Simulation summary

* AgCuAl2O4 [P-6m2]: DD-r2SCANH with spin-orbit coupling computed band gap 2.76 eV
* Sc3Sb2Se [Immm]: r2SCAN+rVV10 magnetic moment per atom 0.00 Bohr magnetons per atom
* SnVO4 [Cmmm]: hybrid DFT (HSE06) mean atomic volume 10.8 A^3/atom
* Zr3Ga [Pm-3m]: DFT (PBEsol) ΔEf -0.38 eV/atom
* chalcopyrite silver gallium sulfide: hybrid DFT (HSE06) valence band complexity factor Nv*K* from HSE06 1.2, minimum effective mass of holes over all directions at the HSE06 level 0.69 m0, maximum effective mass of holes over all directions with the HSE06 hybrid functional 1.23 m0, smallest HSE06-calculated vertical energy distance from the hole band to the next band near the VB edge 0.20 eV, assured p-type complexity factor at the HSE06 level 1.2, assured m*_DOS,h (HSE06) 1.13 m0
* CsMgScTe3 [Cmcm]: r2SCAN+rVV10 shear modulus of elasticity 16 GPa, tensile modulus 39 GPa
* Ti5Ta2Nb5 [C2/m]: DFT (r2SCAN) ΔEf 0.04 eV/atom
* LaTa2O6 [C2/m]: DFT (r2SCAN) ΔEf -3.24 eV/atom
* HfZrO [P21/c], (011)-oriented surface: RPBE (remark: on (011), next to Hf and Zr) RPBE energy of NH3 fragments coadsorbed on neighboring sites -2.10 eV
* chalcopyrite CuBS2: HSE06+D3 ΔEf -0.49 eV/atom
* Zr7Re(P2O7)8 [P-1]: PBE0 computed band gap 4.36 eV
* NaBi2FeO6 [P21], (110) surface: r2SCAN+U surface energy σ 0.74 J m⁻²
* LuBi7Zn16V8O48 [P1]: HSEsol computed band gap 4.16 eV
* zinc-blende gallium nitride, (110)-oriented surface, slab: large: learned potential, on a structure that it relaxed and DFT didn't ΔE_O* (MLFF energy and relaxation, not DFT-relaxed) 2.65 eV, ΔE_S* (MLFF energy and relaxation, not DFT-relaxed) -0.13 eV, oxygen adsorption energy minus sulfur adsorption energy from a machine-learning force field (MLFF), on an MLFF-optimised structure not optimised by DFT 2.777 eV
* stannite CuZn2GaSe4: hybrid DFT (HSE06) mean atomic volume 22.7 A^3/atom
* Gd7FeSc8O16 [R-3m]: DFT (r2SCAN) (remark: the magnetic order is undecided) largest site-resolved magnetic moment 6.87 Bohr magnetons, Js 0.00 T, unsigned degree of spin polarisation at EF 0.00 %, energy advantage of parallel spin alignment over the best alternative arrangement -9 meV per magnetic atom